First-principles data

Within HSE06 hybrid DFT, BaSrAgBi (space group F4̄3m, #216) is found to have a computed minimum direct band gap of 0.71 eV, a computed Eg (with SOC) of 0.16 eV and a computed lowest direct bandgap including spin-orbit interaction of 0.65 eV.

Within r2SCAN meta-GGA, Sc₅Zr₅As₆ (space group Amm2, #38) is found to have a dNN(Sc–As) of 2.69 Å, a dNN(Zr–As) of 2.72 Å and a closest Zr–Zr contact distance of 2.79 Å.

Within r2SCAN meta-GGA, Ba₂PdPt₃ (space group R3̄m, #166) is found to have a Ba 5d PDOS at EF (states/eV/Ba atom) of 0.20, a Pd 4d PDOS at EF (states/eV/Pd atom) of 0.14 and a Pt 5d PDOS at EF (states/eV/Pt atom) of 0.24.

Ti₄PdAl (space group P4/mmm, #123) was studied in r2SCAN meta-GGA, where its modulus of rigidity (G) equals 58.7 GPa, its Young's modulus E equals 154 GPa, its Poisson coefficient equals 0.31, its calculated density equals 5.54 g/cm³, its bulk modulus of elasticity equals 134 GPa and its elastic anisotropy (universal index) equals 2.2.

Within r2SCAN meta-GGA, the 99Ru Mössbauer spectrum of NiRuP (space group P4/nmm, #129) is found to have a δ(Ru) relative to metallic Ru of -0.44 mm/s, an eQV_zz(Ru) of 0.20 mm/s, a Vzz(Ru) of 2.56 ×10²¹ V/m² and an asymmetry parameter of the electric field gradient at Ru of 0.47.

CoSb₃(PO₄)₆ (space group P1, #1) was studied in r²SCAN+U shifted to the HSE06 gap, where its lowest photon energy with direct absorption coefficient α_dir ≥ 1 μm⁻¹ equals 3.53 eV, its computed absorption onset energy minus bandgap equals 0.05 eV, its lowest photon energy with direct absorption coefficient α_dir ≥ 10 μm⁻¹ equals 3.99 eV, its 589 nm absorption coefficient due to k-conserving transitions equals 0.00 per μm and its photovoltaic efficiency limit of a 0.5 μm film from direct optical transitions equals 1.1 %.

Within r2SCAN meta-GGA, Ba₄Ag₂Ga (space group R3̄m, #166) is found to have a N(EF) of 0.65 per eV per atom.

Ti₅Zn₂ (space group C2/m, #12) was studied in r2SCAN meta-GGA, where its mean net atomic charge of Ti from Bader analysis equals 0.57 e and its mean net atomic charge of Zn from Bader analysis equals -1.28 e.

Within r²SCAN+rVV10, the 189Os Mössbauer spectrum of La₇OsCl₁₂ (space group R3̄, #148) is found to have an Os Mössbauer isomer shift with respect to the ¹⁸⁹Ir source of -3.37 mm/s.

ordered Rb₀.₅K₀.₅VCl₄ (space group R3̄, #148) was studied in r²SCAN+U+rVV10, where its volume equals 29.5 A^3/atom.

Within r2SCAN meta-GGA, Hf4Zn2CN (space group P-3m1) is found to have a mean net atomic charge of Hf from Bader analysis of 1.60 e, a mean net atomic charge of Zn from Bader analysis of -1.07 e, a mean net atomic charge of C from Bader analysis of -2.25 e and a mean net atomic charge of N from Bader analysis of -2.02 e.

RbLiGa2Br8 (space group R-3) was studied in HSE06 hybrid DFT, where its computed minimum direct band gap equals 4.79 eV, its computed Eg (with SOC) equals 4.62 eV and its computed lowest direct bandgap including spin-orbit interaction equals 4.62 eV.

GeSi (space group P-3m1) was studied in r²SCAN+SOC, where its Eg (r2SCAN+SOC) equals 0.33 eV. As measured, Si0.5Ge0.5 (alloy, amorphous) has an optical gap of 1.43 eV (film, hydrogenated a-Si,Ge:H, about 50 at.% Ge, magnetron sputtered, Tauc plot).

Mg5In5Sn2 (space group C2/m) was studied in r2SCAN meta-GGA, where its C46 equals -1.6 GPa.

Rb₄K₂In₂O₅ (space group C2/m, #12) was studied in r2SCAN meta-GGA, where its effective mass of holes in the c direction equals 0.71 m₀, its hole effective mass along b equals 23 m₀ and its mh* (⊥ bc plane) equals 24 m₀.

Within r2SCAN meta-GGA, LiNpTi2O8 (space group C2/m) is found to have a VB1–VB2 splitting of 0.15 eV.